Q: What does PBEsol give for LiIrSn₂O₆ (space group R3, no. 146)?
A: The C33 is 152.8 GPa, the C44 is 75.88 GPa, the Poisson's ratio (Voigt–Reuss–Hill average) is 0.289, the polycrystalline longitudinal sound velocity is 5.196 km/s, the S-wave velocity of the polycrystalline material is 2.829 km/s and the Debye temperature from elastic constants is 418.2 K.

Q: What does r²SCAN give for Rh₅Pt (space group P-62m, no. 189) (on the lattice of Pd5Pt)?
A: The C33 is 266.9 GPa, the C44 is 43.42 GPa, the Poisson's ratio (Voigt–Reuss–Hill average) is 0.324, the polycrystalline longitudinal sound velocity is 4.709 km/s, the S-wave velocity of the polycrystalline material is 2.405 km/s and the Debye temperature from elastic constants is 325.0 K.

Q: What does PBEsol give for KIrTe₂ (space group R-3m, no. 166)?
A: The C33 is 48.77 GPa, the C44 is 20.51 GPa, the Poisson's ratio (Voigt–Reuss–Hill average) is 0.269, the polycrystalline longitudinal sound velocity is 3.350 km/s, the S-wave velocity of the polycrystalline material is 1.883 km/s and the Debye temperature from elastic constants is 207.0 K.

Q: What does PBEsol give for Ni₁₂InSi₃ (space group P4/mmm, no. 123)?
A: The C33 is 311.1 GPa, the C44 is 128.2 GPa, the Poisson's ratio (Voigt–Reuss–Hill average) is 0.302, the polycrystalline longitudinal sound velocity is 6.422 km/s, the S-wave velocity of the polycrystalline material is 3.418 km/s and the Debye temperature from elastic constants is 513.0 K.